* gaseous PtO⁻, doublet, anion of: platinum monoxide: r2SCAN-D4//ωB97X-D3(BJ) relative electronic energy of the quartet state (doublet = 0) 0.25 eV
* gaseous RuBr4⁺, doublet, cation of: ruthenium tetrabromide: r2SCAN-D4//ωB97X-D3(BJ) relative electronic energy of the quartet state (doublet = 0) 0.18 eV
* gaseous Ru(OAc)2⁻, doublet, anion of: bis(acetato)ruthenium: ωB97M-V//ωB97X-D3(BJ) relative electronic energy of the quartet state (doublet = 0) 0.15 eV
* gaseous NiCl2(OH2)⁺, doublet, cation of: aquadichloronickel: B2GP-PLYP-D3(BJ)//ωB97X-D3(BJ) relative electronic energy of the quartet state (doublet = 0) 0.18 eV
* gaseous Ti(SH)2⁻, doublet, anion of: bis(sulfanyl)titanium: r2SCAN-D4//ωB97X-D3(BJ) (remark: a ground state's spin is unsure) relative electronic energy of the quartet state (doublet = 0) -0.05 eV
* gaseous FeCpH(CO)2⁻, doublet, anion of: dicarbonyl(cyclopentadienyl)hydridoiron: B2GP-PLYP-D3(BJ)//ωB97X-D3(BJ) (remark: spin-contaminated) relative electronic energy of the quartet state (doublet = 0) 1.53 eV
* gaseous PdF4⁺, doublet, in loosely held pieces, cation of: palladium tetrafluoride: B2GP-PLYP-D3(BJ)//ωB97X-D3(BJ) (remark: a ground state's spin is unsure) relative electronic energy of the quartet state (doublet = 0) 0.80 eV
* gaseous CoCp(CO)(NH3)⁺, doublet, cation of: ammine(carbonyl)(cyclopentadienyl)cobalt: PBE0-D3(BJ)//ωB97X-D3(BJ) relative electronic energy of the quartet state (doublet = 0) 0.52 eV
* gaseous ZrBr2⁻, doublet, anion of: zirconium dibromide: r2SCAN-D4//ωB97X-D3(BJ) (remark: a ground state's spin is unsure) relative electronic energy of the quartet state (doublet = 0) -0.22 eV
* gaseous Ta(NEtMe)2, name: bis(ethylmethylamido)tantalum: r2SCAN-D4//ωB97X-D3(BJ) relative electronic energy of the quartet state (doublet = 0) 0.12 eV
* gaseous WMe4⁻, doublet, anion of: tetramethyltungsten: B2GP-PLYP-D3(BJ)//ωB97X-D3(BJ) relative electronic energy of the quartet state (doublet = 0) 0.44 eV
* gaseous W(NtBu)2⁻, doublet, anion of: bis(tert-butylimido)tungsten: r2SCAN-D4//ωB97X-D3(BJ) relative electronic energy of the quartet state (doublet = 0) 0.18 eV
* gaseous W(PF3)⁻, doublet, anion of: (trifluorophosphine)tungsten: PBE0-D3(BJ)//ωB97X-D3(BJ) (remark: a ground state's spin is unsure) relative electronic energy of the quartet state (doublet = 0) -0.03 eV
* gaseous RhCl4, name: rhodium tetrachloride: r2SCAN-D4//ωB97X-D3(BJ) relative electronic energy of the quartet state (doublet = 0) 0.01 eV
* gaseous Ti(OEt)2⁻, doublet, anion of: diethoxotitanium: r2SCAN-D4//ωB97X-D3(BJ) relative electronic energy of the quartet state (doublet = 0) 0.33 eV
* gaseous Mo(allyl)(CO)2, name: (allyl)dicarbonylmolybdenum: B2GP-PLYP-D3(BJ)//ωB97X-D3(BJ) (remark: a ground state's spin is unsure) relative electronic energy of the quartet state (doublet = 0) 0.36 eV
* gaseous Co(C2H4), name: (ethylene)cobalt: B2GP-PLYP-D3(BJ)//ωB97X-D3(BJ) (remark: a ground state's spin is unsure) relative electronic energy of the quartet state (doublet = 0) -0.09 eV
* gaseous Cr(CO)4⁻, doublet, anion of: tetracarbonylchromium: r2SCAN-D4//ωB97X-D3(BJ) relative electronic energy of the quartet state (doublet = 0) 0.37 eV
* gaseous PtOCl2⁻, doublet, anion of: dichlorooxoplatinum: PBE0-D3(BJ)//ωB97X-D3(BJ) relative electronic energy of the quartet state (doublet = 0) 0.15 eV
* gaseous IrF2Cl⁻, doublet, anion of: chlorodifluoroiridium: B2GP-PLYP-D3(BJ)//ωB97X-D3(BJ) (remark: a ground state's spin is unsure) relative electronic energy of the quartet state (doublet = 0) 0.04 eV
* gaseous Ru(N2)⁻, doublet, anion of: (dinitrogen)ruthenium: ωB97M-V//ωB97X-D3(BJ) (remark: spin-contaminated) relative electronic energy of the quartet state (doublet = 0) 0.33 eV
* gaseous WF3Cl⁻, doublet, anion of: chlorotrifluorotungsten: ωB97M-V//ωB97X-D3(BJ) relative electronic energy of the quartet state (doublet = 0) 0.17 eV
* gaseous RuS3⁻, doublet, anion of: ruthenium trisulfide: ωB97M-V//ωB97X-D3(BJ) relative electronic energy of the quartet state (doublet = 0) 0.19 eV
* gaseous NiH(dmap)⁺, doublet, cation of: (1-dimethylamino-2-propoxo)hydridonickel: r2SCAN-D4//ωB97X-D3(BJ) relative electronic energy of the quartet state (doublet = 0) 0.58 eV
* gaseous Ni(NH2)2⁺, doublet, cation of: diamidonickel: ωB97M-V//ωB97X-D3(BJ) (remark: a ground state's spin is unsure; spin-contaminated) relative electronic energy of the quartet state (doublet = 0) 0.06 eV
* gaseous W(CO)(PH3)⁻, doublet, anion of: carbonyl(phosphine)tungsten: PBE0-D3(BJ)//ωB97X-D3(BJ) relative electronic energy of the quartet state (doublet = 0) 0.11 eV
* gaseous TaOI⁻, doublet, anion of: iodooxotantalum: ωB97M-V//ωB97X-D3(BJ) relative electronic energy of the quartet state (doublet = 0) 0.29 eV
* gaseous Ru(O)H2⁻, doublet, anion of: dihydridooxoruthenium: PBE0-D3(BJ)//ωB97X-D3(BJ) relative electronic energy of the quartet state (doublet = 0) 0.32 eV
* gaseous Mo(CO)2⁻, doublet, anion of: dicarbonylmolybdenum: PBE0-D3(BJ)//ωB97X-D3(BJ) relative electronic energy of the quartet state (doublet = 0) 0.20 eV
* gaseous FeI2(CO)3⁺, doublet, rearranged, cation of: tricarbonyldiiodoiron: ωB97M-V//ωB97X-D3(BJ) (remark: the quartet is spin-contaminated, so the true gap may differ much; a ground state's spin is unsure; spin-contaminated; lacks the spin-orbit correction) relative electronic energy of the quartet state (doublet = 0) -0.06 eV
* gaseous TiCl(OMe)⁻, doublet, anion of: chloro(methoxo)titanium: PBE0-D3(BJ)//ωB97X-D3(BJ) relative electronic energy of the quartet state (doublet = 0) 0.15 eV
* gaseous WCpH⁻, doublet, anion of: (cyclopentadienyl)hydridotungsten: r2SCAN-D4//ωB97X-D3(BJ) relative electronic energy of the quartet state (doublet = 0) 0.14 eV